Computed values

formula	symmetry	system	theory	remark	result
SrAuSi3	I4mm	+1.5% biaxial strain in the (001) plane	revPBE+D3(BJ)	doubtful	ΔE vs. the undeformed cell 4.080 meV atom⁻¹
GeO4Sn	Cmmm	+1% uniaxial deformation along [001]	rigid-ion Morse (force field)	-	ΔE vs. the undeformed cell 1.199 meV atom⁻¹; applied uniaxial stress (σ > 0 for tension) 3.592 GPa
Mo2Ta2W	Fmmm	+1.5% isotropic strain within the (001) plane	PET-OMat-S (machine-learned potential)	-	ΔE vs. the undeformed cell 7.392 meV atom⁻¹; direction-averaged in-plane stress σip (positive for tension) 4.621 GPa
In3O6Sc	R3	-1% uniaxial deformation along [11-20]	MACE-MPA-0 (machine-learned potential)	-	ΔE vs. the undeformed cell 0.736 meV atom⁻¹; applied uniaxial stress (σ > 0 for tension) -1.786 GPa
AlGaSb2	P-4m2	+3% uniaxial deformation along [110]	DFT-PBE	-	ΔE vs. the undeformed cell 4.662 meV atom⁻¹; applied uniaxial stress (σ > 0 for tension) 1.698 GPa
NaNiO2	P21/c	+1% isotropic strain within the (001) plane	PET-OMat-S (machine-learned potential)	-	ΔE vs. the undeformed cell 1.288 meV atom⁻¹; direction-averaged in-plane stress σip (positive for tension) 1.989 GPa
zinc-blende HgSe	F-43m	+2.4% isotropic strain within the (111) plane	DFT-PBE	-	ΔE vs. the undeformed cell 8.109 meV atom⁻¹; direction-averaged in-plane stress σip (positive for tension) 1.739 GPa
Al2GeSiY2	C2/m	+3% equibiaxial strain in (100), other strain components zero	PET-OMAD-S (machine-learned potential)	-	ΔE vs. the undeformed cell 23.03 meV atom⁻¹; direction-averaged in-plane stress σip (positive for tension) 5.769 GPa
Al3As4Ga	P-3m1	-3.6% equibiaxial strain in (11-20), other strain components zero	PET-MAD-S 1.6 (machine-learned potential)	-	ΔE vs. the undeformed cell 33.34 meV atom⁻¹; direction-averaged in-plane stress σip (positive for tension) -8.788 GPa
MgO4SnZn2	P-42m	+0.8% uniaxial deformation along [001]	DFT-PBEsol	-	ΔE vs. the undeformed cell 0.118 meV atom⁻¹; applied uniaxial stress (σ > 0 for tension) 0.432 GPa
wurtzite GaAs	P63mc	-1% biaxial strain in the (10-10) plane	GFN1-xTB (tight binding)	-	ΔE vs. the undeformed cell 1.694 meV atom⁻¹; direction-averaged in-plane stress σip (positive for tension) -1.158 GPa
Ge3Si	P3m1	+2.4% isotropic strain within the (0001) plane	GFN1-xTB (tight binding)	-	ΔE vs. the undeformed cell 12.49 meV atom⁻¹; direction-averaged in-plane stress σip (positive for tension) 3.338 GPa
HfO8Zr3	I-42m	-2% uniaxial deformation along [110]	PET-MAD-S 1.6 (machine-learned potential)	-	ΔE vs. the undeformed cell 3.536 meV atom⁻¹; applied uniaxial stress (σ > 0 for tension) -5.164 GPa
HfO4Zr	Cmmm	+6.75% shear, axes [100] and [010]	DFT-PBE	-	ΔE vs. the undeformed cell 7.276 meV atom⁻¹; shear component of the stress tensor 2.672 GPa
Ge2Si3Sn5	R3m	+3% uniaxial deformation along [0001]	GFN1-xTB (tight binding)	-	ΔE vs. the undeformed cell 5.336 meV atom⁻¹; applied uniaxial stress (σ > 0 for tension) 2.172 GPa
hexagonal delafossite CuO2Sc	-	-0.8% isotropic strain within the (0001) plane	rigid-ion Morse (force field)	-	ΔE vs. the undeformed cell 1.396 meV atom⁻¹; direction-averaged in-plane stress σip (positive for tension) -2.231 GPa
ilmenite-type GeMnO3	R-3	-2.4% uniaxial deformation along [0001]	SevenNet-l3i5 (machine-learned potential)	-	ΔE vs. the undeformed cell 3.958 meV atom⁻¹; applied uniaxial stress (σ > 0 for tension) -4.783 GPa
N4NbTiV2	P3m1	-1.5% isotropic strain within the (0001) plane	PET-OMat-S (machine-learned potential)	-	ΔE vs. the undeformed cell 8.492 meV atom⁻¹; direction-averaged in-plane stress σip (positive for tension) -8.417 GPa
Ba2O6SnTi	Amm2	+3% uniaxial deformation along [010]	PET-OMat-S (machine-learned potential)	-	ΔE vs. the undeformed cell 6.989 meV atom⁻¹; applied uniaxial stress (σ > 0 for tension) 5.100 GPa
Cd2F6Pb	I4/mmm	+3% isotropic strain within the (001) plane	DFT-PBEsol	-	ΔE vs. the undeformed cell 12.40 meV atom⁻¹; direction-averaged in-plane stress σip (positive for tension) 4.384 GPa
CdHgZn3Te5	Cm	+3% uniaxial strain along [001]	Stillinger-Weber (force field)	-	ΔE vs. the undeformed cell 3.506 meV atom⁻¹; applied uniaxial stress (σ > 0 for tension) 1.253 GPa
InNbV2	Ama2	+0.75% isotropic strain within the (001) plane	PET-OMat-S (machine-learned potential)	-	ΔE vs. the undeformed cell 0.988 meV atom⁻¹; direction-averaged in-plane stress σip (positive for tension) 1.244 GPa
tausonite (O3SrTi)	-	-1% isotropic strain within the (001) plane	DFT-r2SCAN	-	ΔE vs. the undeformed cell 3.336 meV atom⁻¹; direction-averaged in-plane stress σip (positive for tension) -4.232 GPa
Ga2SSe	P-6m2	-2.4% uniaxial deformation along [1-100]	MACE-MPA-0+D3(BJ) (machine-learned potential)	-	ΔE vs. the undeformed cell 4.122 meV atom⁻¹; applied uniaxial stress (σ > 0 for tension) -2.351 GPa